Computed values

- Bi2Te3-type In2Te3, fixed Sb2Te3 cell: r2SCAN+D3(BJ) mean density of states in a window of roughly ±0.2 eV centred on E_F 0.337 states/eV per atom
- TiMoCo6 in P-6m2: LAK mean density of states in a window of roughly ±0.2 eV centred on E_F 0.771 states/eV per atom
- GaAlSb2 in C2/m, (001) in-plane biaxial strain of -2%: DFT (r2SCAN) (remark: doubtful: the k-mesh, or the interpolation on it, may be too coarse) mean density of states in a window of roughly ±0.2 eV centred on E_F 0.323 states/eV per atom, mean carrier speed at the Fermi energy 10.43 10⁵ m/s
- Ir2Cu in I4/mcm, fixed Co2Cu cell: DFT-PBEsol mean density of states in a window of roughly ±0.2 eV centred on E_F 1.239 states/eV per atom
- Sn2PbSi in P-4m2, fixed Sn2GeSi cell: LAK mean density of states in a window of roughly ±0.2 eV centred on E_F 0.033 states/eV per atom
- MoCrSi2 in P21: revPBE mean density of states in a window of roughly ±0.2 eV centred on E_F 0.822 states/eV per atom, spin polarisation of the electronic states near the Fermi level 12.73 %
- TlCu4Se3 in P4/mmm, -2% uniaxial strain along [001]: DFT-PBEsol mean density of states in a window of roughly ±0.2 eV centred on E_F 0.361 states/eV per atom, E(ε) − E(0) 0.935 meV per atom, axial stress under uniaxial loading (tensile positive) -0.700 GPa
- NbTi3C4 in Pmmm, (001) in-plane biaxial strain of -2.4%: r2SCAN+rVV10 (remark: doubtful: the k-mesh, or the interpolation on it, may be too coarse) mean density of states in a window of roughly ±0.2 eV centred on E_F 0.219 states/eV per atom